Task: estimate the PW91 result for La2Pd2Pt2Ga3Al3 [P-3m1] (remark: doubtful: it includes the strain energy of another functional's geometry).
Answer: enthalpy of mixing ΔH_mix from the P6/mmm end members La2Pd4Ga3Al3 and La2Pt4Ga3Al3 -4.401 meV atom⁻¹